Simulation summary

At the r2SCAN ΔSCF on r2SCAN+rVV10 geometries level, a surface Al atom (bonded to 5 O; 1.4 Å below the adsorbate-free surface's top heavy atom; one of 2 alike) beside reacted TaBr5 (turned into Br5HOTa (with OH from the slab, with no bond to the surface)) on hydroxylated α-Al2O3(0001), with 15.3 bridging OH per nm² (coverage 0.73 per nm²) (remark: its lab check passed, but had no case like this; its calibration, in a metal, may not carry over; other products may be lower) shows an Al 2p3/2 binding energy (referenced to the vacuum level of the adsorbate-free surface, calibrated to one measured line) of 77.94 eV.